{"formula": "amorphous In-Ga-Zn-O (In:Ga:Zn = 1:1:2)", "case": "O atom (bonded to 2 In and 2 Zn at 1.97 to 2.29 Å), pristine, quenched model 8", "xc": "DFT (r2SCAN)", "remark": "such values missed their lab check; a learned potential made the glass; the sign means little, as η is near 1", "electric quadrupole coupling constant C_Q of the O-17 nucleus [MHz]": 1.49, "quadrupolar asymmetry parameter ηQ": 0.99}